Computed values

According to r²SCAN, PdNiAu6 (I4/mmm) has a lowest q = 0 optical phonon frequency ν$_{opt}$ (minus sign if imaginary) of 65.60 cm⁻¹.
At the GGA-PBEsol level, MgNbCo$_2$ (Fm-3m, No. 225) shows a lowest q = 0 optical phonon frequency ν$_{opt}$ (minus sign if imaginary) of 193.7 cm⁻¹.
According to GGA-PBEsol, InAu$_2$Sb (Pmmn, No. 59) has a lowest q = 0 optical phonon frequency ν$_{opt}$ (minus sign if imaginary) of 29.12 cm⁻¹.
According to PET-MAD-S 1.6 (machine-learned potential), ScZnSn (Pnma, No. 62) has a lowest q = 0 optical phonon frequency ν$_{opt}$ (minus sign if imaginary) of 58.94 cm⁻¹.
According to PET-OMat-S (machine-learned potential), LaAuGaAl$_2$ (Imm2, No. 44) has a lowest q = 0 optical phonon frequency ν$_{opt}$ (minus sign if imaginary) of 60.74 cm⁻¹.
At the GGA-PBEsol level, Sr$_2$Pt$_2$GaAl (Ibam, No. 72) shows a lowest q = 0 optical phonon frequency ν$_{opt}$ (minus sign if imaginary) of 43.42 cm⁻¹.
At the r²SCAN level, Fe$_5$Co$_3$Pd$_2$ (P4/mmm, No. 123) shows a lowest q = 0 optical phonon frequency ν$_{opt}$ (minus sign if imaginary) of 68.75 cm⁻¹.
According to GGA-PBEsol, ordered AlP$_{0.2}$Sb$_{0.8}$ (R3m, No. 160) has a lowest q = 0 optical phonon frequency ν$_{opt}$ (minus sign if imaginary) of 37.81 cm⁻¹.
According to GGA-PBEsol, SrMg$_2$PtSi (I4mm, No. 107) has a lowest q = 0 optical phonon frequency ν$_{opt}$ (minus sign if imaginary) of 91.80 cm⁻¹.
According to PET-OMat-S (machine-learned potential), TiCuAl (P-6m2, No. 187) has a lowest q = 0 optical phonon frequency ν$_{opt}$ (minus sign if imaginary) of 95.31 cm⁻¹.
At the PET-OMat-S (machine-learned potential) level, Fe$_4$Co$_3$Pd (I4$_1$/amd, No. 141) shows a lowest q = 0 optical phonon frequency ν$_{opt}$ (minus sign if imaginary) of 51.67 cm⁻¹.
At the PET-OMat-S (machine-learned potential) level, HfZr$_2$Zn$_3$ (P4/mmm, No. 123) shows a lowest q = 0 optical phonon frequency ν$_{opt}$ (minus sign if imaginary) of 82.74 cm⁻¹.
According to GGA-PBEsol, LaCuIn (P-62m, No. 189) has a lowest q = 0 optical phonon frequency ν$_{opt}$ (minus sign if imaginary) of 76.98 cm⁻¹.
At the GGA-PBEsol level, ZrPtSi$_2$ (Cmcm, No. 63) shows a lowest q = 0 optical phonon frequency ν$_{opt}$ (minus sign if imaginary) of 86.07 cm⁻¹.
According to MACE-MPA-0 (machine-learned potential), RhZn$_2$Al$_6$ (P-62m, No. 189) has a lowest q = 0 optical phonon frequency ν$_{opt}$ (minus sign if imaginary) of 77.49 cm⁻¹.
At the PET-OMat-S (machine-learned potential) level, MgZn2S2Se (Imm2) shows a lowest q = 0 optical phonon frequency ν$_{opt}$ (minus sign if imaginary) of 71.19 cm⁻¹.
According to PET-OMat-S (machine-learned potential), LaRhPdGa$_2$ (P4/nmm, No. 129) has a lowest q = 0 optical phonon frequency ν$_{opt}$ (minus sign if imaginary) of 50.02 cm⁻¹.
According to GGA-PBEsol, TiIr$_5$ (Cmmm, No. 65) has a lowest q = 0 optical phonon frequency ν$_{opt}$ (minus sign if imaginary) of 113.7 cm⁻¹.
At the PET-MAD-S 1.6+D3(BJ) (machine-learned potential) level, double perovskite CaHe$_2$ZrF$_6$ shows a lowest q = 0 optical phonon frequency ν$_{opt}$ (minus sign if imaginary) of 14.80 cm⁻¹.
According to GGA-PBEsol, La2Ni2O5 (P42/m) has a lowest q = 0 optical phonon frequency ν$_{opt}$ (minus sign if imaginary) of 99.91 cm⁻¹.
At the MACE-MPA-0 (machine-learned potential) level, Ni$_8$ZnSi$_2$ (Immm, No. 71) shows a lowest q = 0 optical phonon frequency ν$_{opt}$ (minus sign if imaginary) of 109.4 cm⁻¹.
At the PET-OMAD-S (machine-learned potential) level, Zr$_3$CAs (Cmcm, No. 63) shows a lowest q = 0 optical phonon frequency ν$_{opt}$ (minus sign if imaginary) of 112.0 cm⁻¹.
According to GGA-PBEsol, TaNi (P4/nmm, No. 129) has a lowest q = 0 optical phonon frequency ν$_{opt}$ (minus sign if imaginary) of 141.0 cm⁻¹.
At the PET-MAD-S 1.6 (machine-learned potential) level, Au$_5$BiS$_4$ (P-1, No. 2) shows a lowest q = 0 optical phonon frequency ν$_{opt}$ (minus sign if imaginary) of 10.09 cm⁻¹.
According to GGA-PBEsol, Sc$_3$NiGa$_3$Ge$_2$ (P-62m, No. 189) has a lowest q = 0 optical phonon frequency ν$_{opt}$ (minus sign if imaginary) of 116.7 cm⁻¹.
According to MEAM (force field), Pt$_3$Ni$_5$ (P4/mmm, No. 123) has a lowest q = 0 optical phonon frequency ν$_{opt}$ (minus sign if imaginary) of 52.23 cm⁻¹.
According to GGA-PBEsol, ScSeS (P-1, No. 2) has a lowest q = 0 optical phonon frequency ν$_{opt}$ (minus sign if imaginary) of 85.70 cm⁻¹.
According to GGA-PBEsol, Sr4RhAg (C2/c) has a lowest q = 0 optical phonon frequency ν$_{opt}$ (minus sign if imaginary) of 32.09 cm⁻¹.
At the GGA-PBEsol level, TiVMoCo (P4mm, No. 99) shows a lowest q = 0 optical phonon frequency ν$_{opt}$ (minus sign if imaginary) of 57.59 cm⁻¹.
At the PET-OMAD-S (machine-learned potential) level, Mg2CdZnS4 (Cm) shows a lowest q = 0 optical phonon frequency ν$_{opt}$ (minus sign if imaginary) of 53.16 cm⁻¹.
According to GGA-PBEsol, Sc$_5$Rh$_6$Ga (Immm, No. 71) has a lowest q = 0 optical phonon frequency ν$_{opt}$ (minus sign if imaginary) of 116.1 cm⁻¹.
According to r²SCAN, V$_7$Fe$_6$ (R-3m, No. 166) (remark: doubtful) has a lowest q = 0 optical phonon frequency ν$_{opt}$ (minus sign if imaginary) of 121.1 cm⁻¹.